Si, Au_Si–Se_Si complex, charge -1, atom: Si with 3 Si at 2.32 to 2.33 Å and 1 Au at 2.34 Å, 2.3 Å from the defect
functional: HSE06 ΔSCF on r2SCAN geometries
remark: such values missed their lab check; one k-point can split like atoms by about 0.3 eV; the frozen core may make Si's shifts 10 to 20% too large
Si 2p core-level binding energy shift from the defect-free crystal: -1.11 eV

Si2N2O (Cmc21), vacancy of O next to interstitial H, charge +1, atom: Si with 3 N at 1.69 Å and 1 H at 1.70 Å, 1.7 Å from the defect
functional: HSE06 ΔSCF on r2SCAN geometries
remark: such values missed their lab check; the H fills the vacancy; the frozen core may make Si's shifts 10 to 20% too large
Si 2p core-level binding energy shift from the defect-free crystal: 0.93 eV

coherent Si0.5Ge0.5/Si(001) heterostructure with Si0.5Ge0.5 strained to the substrate, Si atom (bonded to 3 Si at 2.35 to 2.63 Å and 1 Ge at 2.40 Å; 2.1 Å from the defect's centre; 2.1 Å into the Si0.5Ge0.5 from the interface) at a Ge vacancy (charge -2; 3.5 Å into the Si0.5Ge0.5 from the interface) in a stack
functional: r2SCAN ΔSCF on HSE06 geometries
remark: atoms' shifts narrowly missed their lab check; one small model of the interface; the frozen core made Si's shifts 12% too large in test molecules
Si 2p XPS chemical shift relative to the average binding energy inside defect-free Si0.5Ge0.5: -0.71 eV

SiO2 on 4H-SiC(1-100), Si atom (bonded to 4 C at 1.84 to 1.93 Å; 2.1 Å from the defect's centre; 1.1 Å into the 4H-SiC from the interface) at interstitial H (charge -1; 1.7 Å into the 4H-SiC from the interface) in a stack
functional: r2SCAN ΔSCF on HSE06 geometries
remark: atoms' shifts narrowly missed their lab check; one small model of the interface; the frozen core made Si's shifts 12% too large in test molecules
ΔEB(Si 2p) relative to the same atom in the defect-free system: -0.53 eV

tetragonal GeO2, As_Ge–Si_Ge complex, charge -1, atom: Si with 6 O at 1.74 to 1.87 Å, part of the defect
functional: HSE06 ΔSCF on r2SCAN geometries
remark: such values missed their lab check; the frozen core may make Si's shifts 10 to 20% too large
Si 2p core-level shift with respect to Si_Ge in the 0 charge state: -0.63 eV

4H-SiC, B_C–Ge_Si complex, 4H polytype, charge -1, on the C site with 4 Si at 1.89 Å and the Si site with 4 C at 1.89 to 1.90 Å, atom: Si with 1 B at 1.90 Å and 3 C at 1.90 to 1.91 Å, 1.9 Å from the defect
functional: r2SCAN ΔSCF
remark: such values missed their lab check; the frozen core may make Si's shifts 10 to 20% too large
Si 2p core-level shift relative to the same site in the perfect crystal: -1.19 eV
Si 2p core-level shift with respect to the site-averaged pristine bulk value: -1.17 eV
initial-state term of ΔEB(Si 2p) (defective minus perfect crystal, same site): -1.10 eV
final-state term of the Si 2p CLS (referenced to the equivalent site in the defect-free bulk): -0.09 eV

SiO2 on Si(110), Si atom (bonded to 3 Si at 2.33 to 2.36 Å; 2.2 Å from the defect's centre; 2.9 Å into the Si from the interface) at a Si vacancy (charge -1; spin moment 1 μB; 2.9 Å into the Si from the interface) in a stack
functional: r2SCAN ΔSCF on HSE06 geometries
remark: atoms' shifts narrowly missed their lab check; one small model of the interface; the mean of any spin-split line; includes a move of the unpaired electrons, which photoemission may not show; the frozen core made Si's shifts 12% too large in test molecules
ΔEB(Si 2p) relative to the same atom in the defect-free system: -1.07 eV

Si3N4/Al0.25Ga0.75N system (polar Al0.25Ga0.75N orientations), Si atom (bonded to 3 N at 1.76 to 1.83 Å and 1 Si at 2.58 Å; 1.3 Å from the defect's centre; 3.3 Å into the amorphous Si3N4 from the interface at the N face (000-1) of Al0.25Ga0.75N) at an N vacancy (charge +1; 4.0 Å into the amorphous Si3N4 from the interface at the N face (000-1) of Al0.25Ga0.75N) in a stack
functional: PBEsol ΔSCF on HSE06 geometries
remark: atoms' shifts narrowly missed their lab check; one small model of the interface; the frozen core made Si's shifts 12% too large in test molecules
Si 2p binding energy shift relative to the average inside the defect-free amorphous Si3N4: -0.38 eV
initial-state contribution to the Si 2p core-level shift relative to the mean line position inside defect-free amorphous Si3N4: 0.08 eV
Si 2p binding energy shift arising from final-state effects, relative to the average line inside the amorphous Si3N4 in the absence of the defect: -0.46 eV

HfO2/SiO2/(001) Si heterostructure, Si atom (bonded to 1 O at 1.62 Å and 3 Si at 2.33 to 2.35 Å; bonded to the added O; 2.8 Å into the Si from the Si/SiO2 interface at the channel's upper face) at interstitial O (charge 0; 3.5 Å into the Si from the Si/SiO2 interface at the channel's upper face) in a stack
functional: PBEsol ΔSCF on HSE06 geometries
remark: atoms' shifts narrowly missed their lab check; one small model of the interface; the frozen core made Si's shifts 12% too large in test molecules
ΔEB(Si 2p) relative to the same atom in the defect-free system: 0.52 eV
initial-state term of ΔEB(Si 2p) relative to the same atom in the defect-free model: 0.22 eV
final-state (screening) contribution to the Si 2p binding energy shift relative to the same atom in the defect-free structure: 0.30 eV

monoclinic ZrO2, Si_Zr–Ti_Zr complex, charge 0, atom: Si with 4 O at 1.64 to 1.71 Å and 1 Ti at 2.87 Å, part of the defect
functional: PBEsol ΔSCF on r2SCAN geometries
remark: such values missed their lab check; the frozen core may make Si's shifts 10 to 20% too large
Si 2p core-level shift with respect to Si_Zr in the 0 charge state: -0.08 eV

sapphire (Al2O3), Si_Al–Zr_Al complex, charge 0, atom: Si with 3 O at 1.72 Å, part of the defect
functional: HSE06 ΔSCF on r2SCAN geometries
remark: such values missed their lab check; the frozen core may make Si's shifts 10 to 20% too large
Si 2p core-level shift with respect to Si_Al in the +1 charge state: -2.96 eV

As1 Ga1, As_Ga–Si_Ga complex, charge +1, atom: Si with 4 As at 2.32 to 2.40 Å, part of the defect
functional: PBEsol ΔSCF on r2SCAN geometries
remark: such values missed their lab check; one k-point can split like atoms by about 0.3 eV; the frozen core may make Si's shifts 10 to 20% too large; less sure, as charge may have moved towards the hole
Si 2p core-level shift with respect to Si_Ga in the +1 charge state: -0.18 eV